First-principles data

- bare W(110), reaction Mo(CO)6 → Mo(CO)6* (between the inhibitors) at a full inhibitor layer of (dimethylamino)trimethylsilane (bound by SiMe3(NMe2) → SiC5H14N* + ½ H2; 2.0 per nm²), 1.48 nm² cell: optB88-vdW//r²SCAN+rVV10 (remark: not checked against measurements; the inhibitors move aside, over an unknown barrier) reaction energy (from the separated reactants to the adsorbed products) -3.03 eV
- Cu2O(100) with 5.6 bridging OH per 100 Å² (model for the native oxide on copper), reaction Mo(CO)6 → Mo(CO)5* + CO, cell footprint 1.43 nm²: HSE06-D3(BJ)//r²SCAN+rVV10 (remark: not checked against measurements) reaction energy (from the separated reactants to the adsorbed products) 0.09 eV, reaction energy (from the separated reactants to the separated products) -0.02 eV, desorption energy of the gaseous product -0.11 eV
- CH3C(N)NH* → CH3C(N)N* + H* on Co(0001): rev-vdW-DF2 (remark: not checked against measurements) reaction energy (each species adsorbed separately) -0.01 eV
- hydroxylated monoclinic ZrO2 (-111) surface with a bridging OH density of 4.5 nm⁻², reaction O-H* + Ru(tmm)(CO)3 → O-Ru(CO)3(tmm·H)* (Ru(tmm)(CO)3 = tricarbonyl(trimethylenemethane)ruthenium) at a full inhibitor layer of butanal (bound by butanal + H* → C4H9O*; 3.0 per nm²), less one molecule per cell,, cell footprint 1.33 nm²: rev-vdW-DF2//r²SCAN+rVV10 (remark: not checked against measurements) reaction energy (from the separated reactants to the adsorbed products) -0.28 eV
- amorphous SiO2 with 4.1 OH/nm², reaction O-H* + Hf(NMe2)4 → O-Hf(NMe2)3* + HNMe2 (Hf(NMe2)4 = tetrakis(dimethylamido)hafnium) at a full inhibitor layer of butyl(dimethylamino)dimethylsilane (bound by SiMe2(nBu)(NMe2) + H* → SiC6H15* + C2H7N; 2.1 per nm²), cell footprint 1.45 nm²: optB88-vdW//r²SCAN+rVV10 (remark: not checked against measurements; one patch of a glass that a learned potential made; the slab has a lower form) reaction energy (from the separated reactants to the adsorbed products) -1.21 eV, reaction energy (from the separated reactants to the separated products) -0.71 eV
- CH3NH* → CH3* + NH* on the Mo/N-terminated β-Mo2N(001) surface: rev-vdW-DF2 (remark: not checked against measurements) reaction energy (each species adsorbed separately) -0.50 eV
- BHCl* → BCl* + H* on Ir(111): RPBE//rev-vdW-DF2 (remark: not checked against measurements) reaction energy (each species adsorbed separately) -1.14 eV
- reaction Si(CH3)(OC(CH3)(CHC(CH3)(O)))* → acac* + SiCH3* on Cu(111), acac: acetylacetonate: optB88-vdW//rev-vdW-DF2 (remark: not checked against measurements) reaction energy (each species adsorbed separately) 0.61 eV
- Si(100) 2×1 with both atoms of every dimer bearing one Br, etch step (*Si)2SiBr2 + Br2(g) → (*Si)SiBr3 + *SiBr (Br2 breaking the Si-Si back bond; once the site has reacted with 1 Br2), simulation cell with a 1.18 nm² cross-section parallel to the surface: HSE06-D3(BJ)//r²SCAN+rVV10 (remark: not checked against measurements; includes the strain of a crowded layer; one ligand starts as a bridge to another atom; other bonds change too) reaction energy (from the separated reactants to the product) -0.63 eV
- the reaction Ta(CH3O)(NH)* → Ta(NH)* + CH3O* on N-terminated ε-TaN(10-11): optB88-vdW//rev-vdW-DF2 (remark: this method puts whole depositions too far uphill) reaction energy (each species adsorbed separately) 0.14 eV
- loss of one H atom from adsorbed HCHO to the N/Ti-terminated TiN(100) surface, leaving HCO* and H*: rev-vdW-DF2 (remark: not checked against measurements) reaction energy (each species adsorbed separately) 0.97 eV
- Si40O40N18C10H14 model of amorphous SiOCN with 11 at.% hydrogen, reaction Si-O + HF → Si-F + H-O of one molecule with one Si-O bond, at one 1.65 Å bond picked for a low transition state, with the attacked Si bonded to 1 O, 2 N and 1 C, and the leaving O to 2 Si at an angle of 121° to the bond: rev-vdW-DF2 on r²SCAN+rVV10 geometries (remark: the same calculation in r2SCAN+rVV10 missed its lab check on reaction energies; the glass is a bond-switching model) reaction energy (from the free gas and the empty glass, negative if favourable) -0.29 eV